Simulation summary

Formula	Case	Method	Remark	Infrared intensity (per cell, field normal to the surface) [km/mol]
silicon (100)-(2×1) surface with one OH group and one hydrogen atom per dimer and the groups lined up on one side of the row	band of the scissor of CH2 bonded to C and N (mixed with the antisymmetric deformation of CH3 bonded to C; antisymmetric deformation of CH3 bonded to N; 2 modes per cell) at the reacting site after the step O-H* + Hf(NEtMe)4 → O-Hf(NEtMe)3* + HNEtMe, A_cell = 1.2 nm²	rev-vdW-DF2	not checked against measurements; the product may have lower forms	0.5
hydroxylated α-Al2O3(0001) surface with 15.3 bridging OH groups per nm²	band of the bend of CH bonded to two C and Hf (mixed with the bend of OH bonded to two Al; the 6th highest in wavenumber of 8 such; one mode per cell) at the reacting site after the step O-H* + Hf(MeCp)2Me(OMe) → O-Hf(MeCp)2(OMe)* + CH4, A_cell = 1.4 nm²	rev-vdW-DF2	not checked against measurements; the product may have lower forms	3.0